Computed values

ordered Hf0.25Zr0.25Ti0.5N (space group Pmmm), under biaxial strain of +1.6% in the (010) plane, other dimensions fixed | DFT-PBE | mean nearest-neighbour distance: 2.215 Å | distance from nitrogen to the closest atom in its first coordination shell: 2.214 Å | longest N–X distance (X = first-shell neighbor): 2.288 Å
Ga2NSb (space group P3m1), cell parameters taken from Ga2NAs | DFT-PBE | mean nearest-neighbour distance: 2.100 Å | average distance from the Sb site to its 4 nearest neighbors: 2.514 Å
TaSiC2 (space group P3m1), under biaxial strain of +1% in the (10-10) plane, other dimensions fixed | DFT-PBE | mean nearest-neighbour distance: 1.985 Å | distance from carbon to the closest atom in its first coordination shell: 1.945 Å | longest C–X distance (X = first-shell neighbor): 2.203 Å
YSc6AlN8 (space group Pmm2), +3% shear strain between [001] and [100] | DFT-PBE | mean nearest-neighbour distance: 2.191 Å | distance from yttrium to the closest atom in its first coordination shell: 2.281 Å | longest Y–X distance (X = first-shell neighbor): 2.389 Å
Ba3SrTa2O9 (space group P-3m1), +1.6% biaxial strain in the (11-20) plane, other dimensions held | DFT-PBEsol | mean nearest-neighbour distance: 2.171 Å | distance from strontium to the closest atom in its first coordination shell: 2.409 Å | longest Sr–X distance (X = first-shell neighbor): 2.430 Å
GaS, sheet | DFT-PBE | mean nearest-neighbour distance: 2.359 Å | thickness t measured between outermost atomic centres: 4.647 Å | cell parameter a: 3.627 Å | average distance from the S site to its 3 nearest neighbors: 2.359 Å
Co2PtPd2Ni3 (space group Pmm2), applied [001]–[100] shear of +3% | DFT-PBEsol | mean nearest-neighbour distance: 2.507 Å | distance from nickel to the closest atom in its first coordination shell: 2.478 Å | longest Ni–X distance (X = first-shell neighbor): 2.674 Å
GeSnSe4 (space group P-3m1), on the lattice of TaSnSe4 | PBE+D3(BJ) | mean nearest-neighbour distance: 2.635 Å | average distance from the Ge site to its 6 nearest neighbors: 2.586 Å